## substitutional C on the P site in freestanding single-layer black phosphorus
r²SCAN+rVV10 results
remark: depends on the cell's size; such values missed their lab check
transition level above valence band (+1/0): -0.24 eV
transition level below conduction band (+1/0): 1.27 eV
transition level relative to the vacuum level (+1/0): -5.44 eV

## monoclinic hafnium oxide, Rh replacing Hf (Rh_Hf), net magnetization 1 μB (q = 0), 0 μB (q = -1)
DD-r²SCAN results
transition level above valence band (0/-1): 2.19 eV
transition level below conduction band (0/-1): 4.39 eV

## Rh substituting for W in free-standing monolayer 2H-WS2
r²SCAN+rVV10+SOC results
remark: such values missed their lab check
transition level above valence band (0/-1): 1.20 eV
transition level below conduction band (0/-1): 0.51 eV
transition level relative to the vacuum level (0/-1): -4.52 eV
transition level above valence band (-1/-2): 2.34 eV
transition level below conduction band (-1/-2): -0.63 eV
transition level relative to the vacuum level (-1/-2): -3.38 eV

## single O-for-B substitution adjacent to adsorbed atomic hydrogen in a monolayer of hexagonal BN in vacuum
r²SCAN+rVV10 results
remark: the electrons may not be bound; such values missed their lab check
transition level above valence band (-1/-2): 5.88 eV
transition level relative to the vacuum level (-1/-2): -0.17 eV

## 2H-molybdenum disulfide, As interstitial defect (As_i)
HSE06 results
remark: a lower state may be missing; this method missed its lab check
transition level above valence band (+2/+1): 0.43 eV
transition level below conduction band (+2/+1): 1.02 eV
transition level above valence band (+1/-1): 0.52 eV
transition level below conduction band (+1/-1): 0.92 eV

## diamond cubic Si [Fd-3m], Te on Si's site next to a vacancy of Si, net spin 1 μB at charge -1 and 0 μB at charge -2
r²SCAN results
remark: it has rearranged away from the named sites; this method missed its lab check
transition level above valence band (-1/-2): 0.76 eV
transition level below conduction band (-1/-2): 0.02 eV

## Ag on Pd's site in free-standing monolayer PdSe2 (pentagonal)
rev-vdW-DF2 results
remark: such values missed their lab check
transition level above valence band (+1/0): 0.14 eV
transition level below conduction band (+1/0): 1.25 eV
transition level relative to the vacuum level (+1/0): -5.46 eV
transition level above valence band (0/-1): 1.35 eV
transition level below conduction band (0/-1): 0.04 eV
transition level relative to the vacuum level (0/-1): -4.25 eV

## sinoite (disilicon dinitride oxide), Pd replacing Si (Pd_Si)
DD-RSH-CAM results
remark: less sure for a partly filled d or f shell; the host's gap may be too wide
transition level above valence band (+1/0): 1.46 eV
transition level below conduction band (+1/0): 6.65 eV
transition level above valence band (0/-1): 2.47 eV
transition level below conduction band (0/-1): 5.64 eV
transition level above valence band (-1/-2): 4.29 eV
transition level below conduction band (-1/-2): 3.82 eV

## S interstitial embedded within the layer of free-standing single-layer Janus 2H-WSSe
rev-vdW-DF2 results
remark: the same atoms are lower as another defect; such values missed their lab check
transition level above valence band (+2/+1): -0.63 eV
transition level below conduction band (+2/+1): 2.37 eV
transition level relative to the vacuum level (+2/+1): -6.27 eV
transition level above valence band (+1/0): 0.11 eV
transition level below conduction band (+1/0): 1.63 eV
transition level relative to the vacuum level (+1/0): -5.53 eV

## Pt on W's site in free-standing monolayer 2H-WSe2
r²SCAN+rVV10 results
remark: such values missed their lab check
transition level above valence band (+1/0): 0.20 eV
transition level below conduction band (+1/0): 1.50 eV
transition level relative to the vacuum level (+1/0): -5.14 eV
transition level above valence band (0/-1): 1.15 eV
transition level below conduction band (0/-1): 0.55 eV
transition level relative to the vacuum level (0/-1): -4.19 eV

## monoclinic As2Se3 [P21/c], N on Se's site, on the 4e site with 2 As neighbours at a mean 2.41 Å
r²SCAN+rVV10 with HSE06 band edges results
remark: this method missed its lab check
transition level above valence band (+1/-1): 0.45 eV
transition level below conduction band (+1/-1): 1.55 eV

## α-quartz silica, Er replacing Si (Er_Si)
r²SCAN with HSE06 band edges + a polaron self-interaction correction results
remark: the host's gap may be too narrow; the carriers probably lie mostly on the host's atoms; this method missed its lab check; 4f levels left out
transition level above valence band (0/-1): 2.54 eV
transition level below conduction band (0/-1): 5.26 eV

## 4H-silicon carbide, complex formed by a H interstitial defect and a C-on-Si antisite (H_i–C_Si), quasi-cubic Si site, spin moment 1 μB in charge state 0 and 0 μB in charge state -1
DD-r²SCAN results
transition level above valence band (0/-1): 2.80 eV
transition level below conduction band (0/-1): 0.71 eV

## m-zirconia, Cd replacing Zr (Cd_Zr)
r²SCAN with HSE06 band edges + a polaron self-interaction correction results
remark: a charge may not be stable; the host's gap may be too narrow; the carriers probably lie mostly on the host's atoms
transition level above valence band (0/-1): 1.16 eV
transition level below conduction band (0/-1): 4.04 eV
transition level above valence band (-1/-2): 1.19 eV
transition level below conduction band (-1/-2): 4.02 eV

## wurtzite gallium nitride [#186], Si interstitial defect (Si_i)
r²SCAN with HSE06 band edges results
remark: a lower state may be missing; the host's gap may be too narrow
transition level above valence band (+2/0): 2.85 eV
transition level below conduction band (+2/0): 0.36 eV

## YAl3N4 [Cm], Ru on Y's site, an ordered alloy
DD-RSH-CAM results
remark: less sure for a partly filled d or f shell; the carriers may be the host's own; a charge may not be stable
transition level above valence band (+3/+2): 0.39 eV
transition level below conduction band (+3/+2): 3.88 eV

## Zr substituting for W in free-standing monolayer 2H-WTe2
HSE06 results
remark: such values missed their lab check
transition level above valence band (+1/0): -0.10 eV
transition level below conduction band (+1/0): 1.63 eV
transition level relative to the vacuum level (+1/0): -5.10 eV
transition level above valence band (0/-1): 0.53 eV
transition level below conduction band (0/-1): 0.99 eV
transition level relative to the vacuum level (0/-1): -4.46 eV

## Cu_ad on free-standing ML 2H-MoTe2
dielectric-dependent range-separated hybrid r²SCAN results
remark: the same atoms are lower as another defect; such values missed their lab check
transition level above valence band (+1/0): 1.08 eV
transition level below conduction band (+1/0): 0.82 eV
transition level relative to the vacuum level (+1/0): -4.32 eV

## greenockite (cadmium sulfide), Ti interstitial defect (Ti_i)
r²SCAN+rVV10 with HSE06 band edges results
remark: not converged with the cell's size; a lower state may be missing; less sure for a partly filled d or f shell
transition level above valence band (+2/+1): 2.14 eV
transition level below conduction band (+2/+1): 0.09 eV

## wurtzite AlN [P63mc], Ta on Al's site
G0W0 from r²SCAN + r²SCAN relaxation energies results
remark: spin-orbit coupling matters here, and is left out; less sure for a partly filled d or f shell; the host's gap may be too narrow; not converged with the cell's size; not checked against measurements
transition level above valence band (+2/+1): 3.68 eV

## zincblende GeSi, Nb replacing Si (Nb_Si)
HSE06 results
remark: less sure for a partly filled d or f shell; a charge may not be stable
transition level above valence band (+1/0): 0.05 eV
transition level below conduction band (+1/0): 1.05 eV

## rhombohedral Bi2Te3 [R-3m], interstitial Cr
r²SCAN+rVV10 with HSE06 band edges results
remark: a lower state may be missing; spin-orbit coupling matters here, and is left out; less sure for a partly filled d or f shell; this method missed its lab check
transition level above valence band (+2/+1): 0.43 eV
transition level below conduction band (+2/+1): 0.41 eV

## V_Se+V_Se pair on adjacent sites of one surface sublayer in unsupported monolayer 1T-ZrSe2
rev-vdW-DF2 results
remark: a shallow level, mostly set by the cell's size; depends on the cell's size; such values missed their lab check
transition level above valence band (+1/0): 0.29 eV
transition level below conduction band (+1/0): 0.17 eV
transition level relative to the vacuum level (+1/0): -5.47 eV

## tetragonal rutile tin dioxide, complex formed by an O-site vacancy and F replacing O (V_O–F_O), ground-state configuration in each charge state
HSE06 results
remark: the pair may not be bound; its two charges lie on unlike sites or axes; not checked against measurements
transition level above valence band (+3/+1): 1.96 eV
pressure coefficient of the transition level's height above the valence band (+3/+1): 2 meV/GPa
pressure coefficient of the transition level's depth below the conduction band (+3/+1): 53 meV/GPa

## HZO [#65], P interstitial defect (P_i)
DD-RSH-CAM results
remark: a lower state may be missing; an unsure finite-size correction; this method missed its lab check
transition level above valence band (+5/+3): 3.67 eV
transition level below conduction band (+5/+3): 2.78 eV

## sulfur substituting for molybdenum in a free-standing 2H Janus MoSSe single layer
HSE06 results
remark: an unsure charge correction; such values missed their lab check
transition level above valence band (-1/-2): 2.53 eV
transition level below conduction band (-1/-2): -0.43 eV
transition level relative to the vacuum level (-1/-2): -3.53 eV

## C substitutional at the S site of freestanding single-layer 1T-HfS2
rev-vdW-DF2 results
remark: such values missed their lab check
transition level above valence band (+2/+1): -0.14 eV
transition level below conduction band (+2/+1): 1.36 eV
transition level relative to the vacuum level (+2/+1): -6.66 eV

## oxygen substituting for sulfur in a free-standing black-phosphorus-like puckered GeS monolayer
r²SCAN+rVV10+SOC results
remark: an unsure charge correction; such values missed their lab check
transition level above valence band (-1/-2): 2.31 eV
transition level below conduction band (-1/-2): -0.35 eV
transition level relative to the vacuum level (-1/-2): -3.03 eV

## beta-silicon nitride, Ce replacing Si (Ce_Si)
HSE06 results
remark: less sure for a partly filled d or f shell; the host's gap may be too narrow; not checked against measurements
transition level above valence band (0/-1): 3.05 eV
transition level below conduction band (0/-1): 2.72 eV

## cubic diamond (carbon), Cr interstitial defect (Cr_i)
r²SCAN with HSE06 band edges results
remark: a lower state may be missing; less sure for a partly filled d or f shell; the host's gap may be too narrow
transition level above valence band (+1/0): 1.33 eV
transition level below conduction band (+1/0): 3.97 eV
transition level above valence band (0/-1): 3.80 eV
transition level below conduction band (0/-1): 1.50 eV

## cuprite Cu2O, B on Cu's site
HSE06 results
remark: spin-orbit coupling matters here, and is left out; a charge may not be stable
transition level above valence band (+2/+1): 0.09 eV
transition level below conduction band (+2/+1): 1.94 eV

## hexagonal La2O3 [P-3m1], F on O's site next to a vacancy of La, in its lowest form at each charge
DD-r²SCAN results
remark: not checked against measurements
transition level above valence band (-2/-3): 5.74 eV
pressure coefficient of the transition level's height above the valence band (-2/-3): 10 meV/GPa
pressure coefficient of the transition level's depth below the conduction band (-2/-3): -7 meV/GPa